Simulation summary

| crystal | space group | system | functional | remark | E_f [eV] |
|---|---|---|---|---|---|
| Ba3ScTi2O9 | P-3m1 | neutral Sc-on-Ti antisite, 30-atom cell, from the pure elements | HSE06 | doubtful: it includes the strain energy of another functional's geometry | 2.50 |
| Y2TiPt3Al4 | P-4m2 | Y_Pt^{0} (5-fold site), 30-atom supercell, referenced to the pure elements | r2SCAN+D3(BJ)-ATM | - | 4.83 |
| MnFe9Co2 | P4/mmm | v_Fe^{0} (site 1 of 4), 24-atom supercell, referenced to the pure elements | PBEsol | - | 2.00 |
| SrFe2P4 | I4/mmm | v_Sr^{0}, 28-atom supercell, referenced to the pure elements | r2SCAN | - | 3.60 |
| Y2FeIrGa4 | Amm2 | Fe_Ga^{0} (next to 1 Fe, 1 Ga and 2 Ir), 32-atom supercell, referenced to the pure elements | HSE06 | not the ground state; doubtful: it includes the strain energy of another functional's geometry | 0.82 |
| YbRu2Si2 | I4/mmm | neutral Yb vacancy, 25-atom cell, from the pure elements | MACE-MPA-0 (machine-learned potential) | - | 4.03 |
| SrAgIn2 | Cmcm | In_Sr^{0}, 32-atom supercell, referenced to the pure elements | r2SCAN+SOC | doubtful: it includes the strain energy of another functional's geometry | 1.73 |
| Ti2Si2MoC5 | R3m | v_C^{0} (next to 1 Mo and 3 Si), 40-atom supercell, referenced to the pure elements | WC | doubtful: it includes the strain energy of another functional's geometry | 1.13 |